Computed values

compound	space group	system	method	d_min(C-Os) [angstrom]	d_min(C-Al) [angstrom]	C offset from the closest perfect-lattice Al position (a vacancy) [angstrom]
cubic OsAl	Pm3̄m, no. 221	one C atom captured by the Al monovacancy, C adjacent to 4 Os and 1 Al	DFT (r2SCAN)	2.04	2.08	1.20